| Formula | Symmetry | System | Functional | Remark | Result | experimental value |
|---|---|---|---|---|---|---|
| tetragonal Pb3SnS4 | P4/mmm | - | DFT-LDA | - | energy of formation -0.6 eV/atom | - |
| rhombohedral Cr3MoRu2 | R-3m | - | GGA-PBEsol | - | energy of formation 0.1 eV/atom | - |
| monoclinic LiCdAlTe3 | Cm | - | GGA-PBEsol | - | mean electron mass 0.18 m_e | - |
| Ga2TeSe | P-6m2 | - | PET-OMAD-S+D3(BJ) (machine-learned potential) | - | shear modulus (Hill average) 22.31 GPa; Young's modulus (Hill average) 55.68 GPa; elastic constant C11 85.14 GPa; elastic constant C12 26.61 GPa; elastic constant C13 16.15 GPa; elastic constant C33 54.27 GPa | - |
| tetragonal W2Al3 | P4/m | - | LAK | - | density of states within about 0.2 eV of the Fermi level 0.548 states/eV per atom | - |
| tetragonal Na2CaSbH | P4/mmm | - | PET-MAD-S 1.6 (machine-learned potential) | - | energy of formation -0.7 eV/atom | - |
| rhombohedral In7P2As2Sb3 | R3m | ε_[0001] = +1.2%, uniaxial | HSE | - | energy relative to the unstrained cell 1.251 meV/atom; uniaxial stress, positive in tension 1.092 GPa | - |
| monoclinic sodium dititanate (Na2Ti2O5) | C2/m | - | WC | doubtful: it includes the strain energy of another functional's geometry | energy of formation -2.7 eV/atom | Na2Ti2O5 (phase not stated): formation enthalpy -2539.7 kJ/mol, or -2.9247 eV/atom (298 K) |